Simulation summary

1. LuCrSe3 (R3c): r2SCAN+rVV10 magnetic moment 0.6 μB/atom
2. hexagonal La₃ZrSb₅ (P6₃/mcm, No. 193): r2SCAN+rVV10 magnetic moment 0.0 μB/atom
3. hexagonal tantalum monosulfide (P-6m2, No. 187): PBEsol magnetic moment 0.0 μB/atom
4. Tl3SbTe3 (P1): r2SCAN+rVV10 magnetic moment 0.0 μB/atom
5. rhombohedral CaYAgS₃ (R3m, No. 160): r2SCAN magnetic moment 0.0 μB/atom
6. monoclinic TaVH₂ (P2/m, No. 10): r2SCAN magnetic moment 0.0 μB/atom
7. orthorhombic SrAuTeF (Cmme, No. 67): r2SCAN+rVV10 magnetic moment 0.0 μB/atom
8. orthorhombic germanium selenide (Pmmn, No. 59): optB86b-vdW magnetic moment 0.0 μB/atom
9. Cs3LiAuI5 (P1): r2SCAN+rVV10 magnetic moment 0.0 μB/atom
10. orthorhombic Cu₂ZnO₂ (C222, No. 21): HSE06 magnetic moment 0.0 μB/atom
11. Na2SnI4 (P-1): r2SCAN magnetic moment 0.0 μB/atom
12. weissbergite (thallium antimony sulfide): HSE06+D3 magnetic moment 0.0 μB/atom
13. TbNi2Sb2 (P4/nmm): r2SCAN (remark: 4f moments left out) magnetic moment 0.0 μB/atom
14. orthorhombic zinc orthoborate (Pnnm, No. 58): r2SCAN magnetic moment 0.0 μB/atom
15. tetragonal Sr₇Tl₆Br₂ (I4/mmm, No. 139): r2SCAN magnetic moment 0.0 μB/atom
16. monoclinic BiGaCl₄ (Cm, No. 8): optB86b-vdW magnetic moment 0.0 μB/atom
17. cubic Na₃TaSe₄ (I-43m, No. 217): r2SCAN magnetic moment 0.0 μB/atom
18. LiBiS2 (R-3m): r2SCAN magnetic moment 0.0 μB/atom
19. KBr2Cl (P21/m): r2SCAN magnetic moment 0.0 μB/atom
20. trigonal TiMoGeB₂ (P3m1, No. 156): r2SCAN magnetic moment 0.0 μB/atom
21. cubic Pt₄Zn₅Ge₃ (P-43m, No. 215): r2SCAN magnetic moment 0.0 μB/atom
22. trigonal TiV₃C₂As₂ (P3m1, No. 156): r2SCAN magnetic moment 0.0 μB/atom
23. Cd(IO3)2 (P212121): r2SCAN+D4 magnetic moment 0.0 μB/atom
24. rhombohedral Pb₃SnTe₄ (R-3m, No. 166): r2SCAN+rVV10 magnetic moment 0.0 μB/atom